Computed values

Ag2Cl4CuLi [I-42m, tetragonal] by PBEsol+U (remark: doubtful: it includes the strain energy of another functional's geometry) => ΔE_mix vs. I-42m LiAg3Cl4 and I-42m LiCu3Cl4 2.887 meV atom⁻¹
Gd2Mo3O12 [P-421m], V substituting for Mo (site 1 of 2), 1 in 6 by SCAN+rVV10 (remark: doubtful: it includes the strain energy of another functional's geometry) => substitutional energy 1.2 eV
zinc orthotitanate (Zn2TiO4) [P4322, tetragonal], Fe_Zn (4-fold site), site fraction 1/8 by PBEsol+DMFT => largest paramagnetic-state d-shell local moment at long times 3.841 Bohr magnetons, instantaneous d-shell moment (maximum over sites) 3.866 Bohr magnetons
Br14Cs6Li9S [Cm, monoclinic] by DFT-HSE06 => length of lattice vector a 15.61 Å, b 13.54 Å, cell parameter along the c axis 10.07 Å
Ni2PdSc3 [P4/mmm, tetragonal], Co_Ni, site fraction 1/8 by AM05 (remark: doubtful: it includes the strain energy of another functional's geometry) => substitutional energy 0.2 eV
BaO [P63/mmc], (10-10) surface, 3.9 Å film by vdW-DF2 (remark: doubtful: it includes the strain energy of another functional's geometry) => γ_surf 0.4 J/m²
Ga6S6SeTe2 [C2/m, monoclinic] by rMS-RPBEl => calculated electronic band gap 0.0 eV
indium antimonide-IV [Cmcm, orthorhombic], Ge_Sb (6-fold site), site fraction 1/12 by DFT-HSE06 (remark: doubtful) => substitutional energy 0.7 eV
Co8MoNiTa2 [P3m1, trigonal], neutral V_Co (next to 12 Co, 3 Mo and 1 Ta), 36 atoms per supercell, pure elements as reference by DFT-PBEsol => E_f 2.2 eV
MoPtPdNi [P4mm] by DFT-r2SCAN => average DOS within approximately ±0.2 eV of the Fermi level 0.777 states/eV per atom, Fermi velocity averaged over the Fermi surface 4.355 10⁵ m/s
Fe4Ni5Pd [Pmmm, orthorhombic] by DFT-PBEsol => heat of formation 0.0 eV atom⁻¹
triuranium octaoxide (U3O8) [P-62m, hexagonal] by DFT-PBEsol => max. atomic spin moment ms 0.565 Bohr magnetons
(110)-oriented Ga2In3Mg4 surface [C2/m, monoclinic], 8.0 Å thick layer by DFT-HSE06 => calculated electronic band gap 0.0 eV
(100)-oriented CoNiRu surface [I4mm, tetragonal], 10.2 Å thick layer by HSE03 (remark: doubtful) => magnetic moment 1.5 μB/atom
ZB indium phosphide, Hf_In, site fraction 1/16 by LAK => net spin magnetic moment per cell 0.926 Bohr magnetons, max. atomic spin moment ms 0.402 Bohr magnetons
BaYAu2 [P4/mmm], Cu substituting for Au, 1 in 16 by optB88-vdW => average DOS within approximately ±0.4 eV of the Fermi level 0.740 states/eV per atom
In2Na2S6Si [Cc, monoclinic], Sb_S (site 1 of 6), site fraction 1/24 by DFT-HSE06 => substitutional energy 2.4 eV
tantalum disilicide (TaSi2) [P3212, trigonal], Mo_Si, site fraction 1/18 by DFT-r2SCAN => length of lattice vector a 4.780 Å, cell parameter along the c axis 6.648 Å, average bond length at the dopant site (14 nearest neighbors) 2.859 Å, atomic volume change ΔΩ/Ω0 1.429 %
Ag3Y4Zn [P4/mmm, tetragonal], Au_Zn, site fraction 1/4 by DFT-r2SCAN => substitutional energy -1.0 eV
PdTiZr [I4mm, tetragonal] by optPBE-vdW => average DOS within approximately ±0.2 eV of the Fermi level 0.852 states/eV per atom, Fermi velocity averaged over the Fermi surface 3.110 10⁵ m/s
orthorhombic PdS2 [Pbca], sheet, 1 layer by r²SCAN+rVV10 => electron affinity 4.3 eV
K4PdAs2 [R-3m] by DFT-r2SCAN => mean atomic volume 36 Å³/atom
Ag2AuSn [I-4m2, tetragonal] by DFT-r2SCAN => heat of formation 0.0 eV atom⁻¹
(010)-oriented Ga3NP2 surface [Imm2, orthorhombic], 21.9 Å thick layer by DFT-r2SCAN => electron affinity 4.8 eV